Computed values

Q: What does r²SCAN+U give for ZnCr2O(PO4)2 (space group Pnma)?
A: The hole effective mass along [010] is 3.0 mₑ.

Q: What does r2SCAN give for Y₃MnInS₇ (space group P6₃)?
A: The hole eff. mass (ab plane) is 3.7 mₑ and the hole effective mass along the c axis is 2.5 mₑ.

Task: estimate the r²SCAN+rVV10 result for Tl₄Mg₃Cl₁₀ (space group I4/mmm).
Answer: hole eff. mass (ab plane) 1.6 mₑ and hole effective mass along the c axis 9.1 mₑ

Task: estimate the r2SCAN result for BaVO₂(PO₄) (space group P2₁/c).
Answer: hole effective mass at 41° from the normal to the ab plane 2.9 mₑ, hole effective mass along [010] 6.8 mₑ and valence-band hole effective mass at an angle of 41° to a 8.0 mₑ

Task: estimate the r²SCAN+rVV10 result for La2MgS4 (space group Pnma).
Answer: hole effective mass along [010] 1.6 mₑ, m*_h,a 2.6 mₑ and hole effective mass along the c axis 5.9 mₑ

Q: What does r²SCAN+rVV10 give for KNa₂PS₄ (space group I-42m)?
A: The hole eff. mass (ab plane) is 2.2 mₑ and the hole effective mass along the c axis is 1.6 mₑ.

Task: estimate the r2SCAN result for RbBe₂(BO₃)F₂ (space group R-3c).
Answer: hole eff. mass (ab plane) 2.3 mₑ

Q: What does r2SCAN give for Na₂Ba₃(CN₂)₄ (space group P2₁/c)?
A: The m*_h,a is 3.3 mₑ.

Task: estimate the r²SCAN+rVV10 result for Tm(OH)2Br (space group P21/m).
Answer: valence-band hole effective mass at an angle of 5° to a 0.88 mₑ, hole effective mass along [010] 3.0 mₑ and hole effective mass at 5° from the normal to the ab plane 6.4 mₑ

Q: What does r²SCAN+U+rVV10 give for NiSeO₂ (space group C2)?
A: The hole effective mass along [010] is 1.4 mₑ, the hole effective mass m_h* at 15° from [001] is 5.1 mₑ and the hole effective mass at 15° from the a* axis is 16 mₑ.

Task: estimate the r2SCAN result for RbLaCr2O8 (space group P4/nnc).
Answer: hole eff. mass (ab plane) 3.6 mₑ and hole effective mass along the c axis 2.6 mₑ

Task: estimate the r²SCAN+rVV10 result for K₃Na₂InBr₆ (space group C2/m).
Answer: hole effective mass m_h* at 2° from [001] 2.1 mₑ, hole effective mass along [010] 6.2 mₑ and hole effective mass at 2° from the a* axis 29 mₑ

Q: What does r²SCAN+rVV10 give for Tl₂SeBr₆ (space group I4/m)?
A: The hole eff. mass (ab plane) is 1.0 mₑ and the hole effective mass along the c axis is 2.8 mₑ.

Q: What does r2SCAN give for VCrAl (space group C2/m)?
A: The hole effective mass along [010] is 1.5 mₑ, the hole effective mass at 5° from the a* axis is 2.0 mₑ and the hole effective mass m_h* at 5° from [001] is 6.1 mₑ.

Task: estimate the r²SCAN+U result for CaMnO₂ (space group Pmmn).
Answer: m*_h,a 2.1 mₑ and hole effective mass along the c axis 5.7 mₑ

Task: estimate the r2SCAN result for BaNb₂O₃(AsO₄)₂ (space group R-3m).
Answer: hole eff. mass (ab plane) 4.9 mₑ and hole effective mass along the c axis 3.9 mₑ

Q: What does r2SCAN give for NaLi₃Np₂S₆ (space group C2/m)?
A: The hole effective mass along [010] is 1.6 mₑ, the m_h* at 15° from [10−1] is 6.8 mₑ and the m_h* at 25° from [101] is 7.0 mₑ.

Task: estimate the r²SCAN+rVV10 result for Bi6GeTe10 (space group R-3m).
Answer: hole eff. mass (ab plane) 0.20 mₑ and hole effective mass along the c axis 2.5 mₑ

Task: estimate the r²SCAN+U result for Ca₂MnNbO₆ (space group P2₁/m).
Answer: valence-band hole effective mass at an angle of 5° to a 2.9 mₑ, hole effective mass along [010] 7.0 mₑ and hole effective mass at 5° from the normal to the ab plane 31 mₑ

Task: estimate the r²SCAN+rVV10 result for SrIn₂NpBr₈ (space group P2/m).
Answer: hole effective mass m_h* at 19° from [001] 2.3 mₑ, hole effective mass at 19° from the a* axis 5.3 mₑ and hole effective mass along [010] 7.0 mₑ

Task: estimate the r²SCAN+rVV10 result for AgC2S2O6F6 (space group P-1).
Answer: hole mass 17° off the (010) normal 1.7 mₑ and valence-band hole effective mass at an angle of 17° to a 5.3 mₑ

Task: estimate the r²SCAN+rVV10 result for Rb₃SiTe₃ (space group C2/m).
Answer: m_h* at 2° from [10−1] 0.67 mₑ, hole effective mass along [010] 1.1 mₑ and m_h* at 7° from [101] 2.4 mₑ

Q: What does r2SCAN give for Ca₃Ga₂P₄ (space group Pnnm)?
A: The hole effective mass along the c axis is 0.29 mₑ, the hole effective mass along [010] is 0.64 mₑ and the m*_h,a is 0.85 mₑ.

Q: What does r2SCAN give for Na₂Te₄O₉ (space group P-1)?
A: The m_h* at 3° from [1−10] is 1.6 mₑ, the m_h* at 11° from [110] is 5.8 mₑ and the hole effective mass at 9° from the normal to the ab plane is 24 mₑ.